Computed values

## freestanding HfO2 membrane with (100) faces and 6 cation layers, derived from the monoclinic P21/c polymorph, with 2 × (O replaced by NH) on each face per 27 Å² cell
one-shot HSE06 on r²SCAN+rVV10 orbitals and geometries results
remark: not checked against measurements; sensitive to the arrangement of H; the k-mesh can miss a band edge
depth of the bulk conduction band minimum below the mean vacuum level of the two faces: 1.14 eV

## free-standing (111) slab of polar orthorhombic (Pca21) Hf0.5Zr0.5O2 with 5 cation layers, polar axis c, Hf and Zr in alternate planes, with 1 × (O replaced by N on the positive face and O replaced by F on the negative face) per 45 Å² cell
one-shot HSE06 on r²SCAN+rVV10 orbitals and geometries results
remark: not checked against measurements; the k-mesh can miss a band edge
E_vac − E_CBM(bulk) at the positive polar face: 1.87 eV
electron affinity (EA) based on the bulk conduction band edge, on the face with negative polarisation charge: 2.13 eV